Computed values

When the orthorhombic NiGe (100) surface (5.3 Å thick film) is calculated with DFT-PBEsol, the surface energy is 1.9 J/m². We ran DFT-r2SCAN on a nanosheet of LaTe3 and found that its work function is 5.6 eV. We ran DFT (LDA) on the rhombohedral Sb (10-11) surface (R-3m, No. 166) (14.4 Å thick film) and found that its calculated band gap is 0.0 eV. Experiment gives bulk Sb (amorphous) a band gap of 0.1 eV. When the (110) surface of AgPbSn (Fmmm) (9.9 Å film) is calculated with DFT-r2SCAN, the work function is 4.1 eV. When the m-HfO2 (010) surface (10.3 Å thick film) is calculated with HSE06@PBE, the ionization energy is 4.8 eV. We ran DFT-PBEsol on Tl2ClBr (R-3m, No. 166) and found that its bulk modulus is 23 GPa. We ran DFT-PBE on the (010) surface of Li2CrO3 (Cc) (4.2 Å film) and found that its largest spin moment on one atom is 1.386 μB. We ran PET-OMat-S (machine-learned potential) on the TiFeB2 (100) surface (Pmn21, No. 31) (4.5 Å thick film) (remark: not the ground state) and found that its surface energy is 3.1 J/m². When a nanosheet of TlGaGe2Te2 (R3m, No. 160) (thickness of 2 layers) is calculated with r2SCAN+rVV10, the calculated band gap is 0.0 eV. When the (110) surface of NbNiSi (F-43m) (6.0 Å film) is calculated with DFT-r2SCAN, the density of states within about 0.2 eV of the Fermi level is 0.508 states/eV per atom. We ran DFT-PBE on the Li4WO4 (101) surface (I4/m, No. 87) (11.7 Å thick film) and found that its work function is 3.0 eV. We ran Stillinger-Weber (force field) on the (010) surface of Cd3Zn2Se4Te (Cm) (8.6 Å film) and found that its surface energy is 0.8 J/m².